Simulation summary

| compound | space group | case | method | result |
|---|---|---|---|---|
| CsNbWTe4 | Pbcm | temperature: 600, bands: hse06, carriers: holes, doping: 19 | AMSET without the carriers' screening of phonons (r2SCAN's bands fitted to HSE06's, with spin-orbit coupling) | Seebeck coefficient calculated with AMSET at 600 K and a hole concentration of 10¹⁹ cm⁻³ 348 μV K⁻¹; maximum p-type power factor at 600 K from AMSET 7.2 μW/(cm K²); peak thermoelectric power factor (PF) for holes along the most favorable axis calculated with AMSET at 600 K 11.2 μW/(cm K²); thermoelectric power factor (PF) anisotropy ratio, best/worst axis, with hole doping optimized for the best axis (AMSET, T = 600 K) 552.6; maximum p-type thermoelectric figure of merit at 600 K (assumed κ_L) 0.37 |
| Hf2Ge3 | Pmmn | - | r2SCAN+rVV10 | shear modulus G 74 GPa; Young's modulus E 186 GPa |
| KBaBi(010) surface | Pnma | - | r2SCAN+rVV10 | γ_surf 0.50 J m⁻² |
| D03 Ta3W(210) surface | - | - | DFT (r2SCAN) | workfunction 4.11 eV |
| Fe5OsBe4Si6(100) surface | P4/mmm | spin polarization neglected | DFT-PBEsol | γ_surf 2.10 J m⁻² |
| B2Te2O9 | P2/c | - | hybrid DFT (HSE06) | magnetic moment 0.00 Bohr magnetons per atom |
| Al2Si2O7 | P-1 | temperature: 300 | Boltzmann equation in r2SCAN | directionally averaged lattice thermal conductivity κ_L at room temperature from the r2SCAN phonon BTE 24.92 W/mK; smallest principal value of the lattice thermal conductivity tensor at room temperature calculated with the r²SCAN functional 21.5 W/mK; ratio of maximum to minimum directional lattice thermal conductivity at room temperature from the Boltzmann transport equation with the r2SCAN functional 1.27; r2SCAN Boltzmann-equation mean phonon linewidth relative to frequency at room temperature 0.98 %; wave-like tunneling fraction of the lattice thermal conductivity at room temperature from the Boltzmann transport equation with r2SCAN 1.55 % |
| SrAcGaTiO6 | P2_1/m | - | PBE0 | theoretical minimum direct band gap 5.71 eV; theoretical band-gap energy (incl. SOC) 5.71 eV; volumetric mass density 7.29 g cm⁻³; E_compound − E_competing phases 3 meV/atom |
| Mg6Pd3Sn | P-3m1 | - | DFT (r2SCAN) | atomic volume 20.0 Å³ per atom |
| AlSbTeS2 | Cmc21 | - | r2SCAN, static, by perturbation theory | zero-frequency second-order non-linear optical coefficient d of the powder 32.90 pm/V; largest zero-frequency second-harmonic coefficient d for co-polarized fields 39.69 pm/V |
| LuScO3 (lutetium scandate) | P6_3cm | - | DFT (r2SCAN) | LTC in the direction of easiest heat flow at room temperature from the phonon Boltzmann equation at the r2SCAN level 9.50 W/mK |
| ordered Mg0.3Zn0.7 | P6_3/mmc | - | DFT (r2SCAN) | atomic volume 16.4 Å³ per atom |